Simulation summary

Within DFT-HSE06, interstitial W in wurtzite GaN in P63mc (net spin 0 μB at charge +4 and 1 μB at charge +3, in a metastable form at charge +4) (remark: such barriers missed their lab check, and real ones can be far lower) is found to have a classical capture barrier from the configuration-coordinate curves (electron capture at charge +4) of 1.51 eV, a Marcus capture barrier (electron capture at charge +4) of 1.05 eV, a classical capture barrier from the configuration-coordinate curves (hole capture at charge +3) of 0.03 eV and a Marcus capture barrier (hole capture at charge +3) of 0.02 eV. Within PBEsol on r2SCAN geometries, Pb substituting for Ru at the (10-11) coherent twin boundary in ruthenium in P63/mmc, no. 194 (remark: not checked against measurements) is found to have a segregation energy (on the tighter site in the fault plane, negative if bound) of -0.097 eV and a segregation energy (on the lowest site near the fault, negative if bound) of -0.308 eV.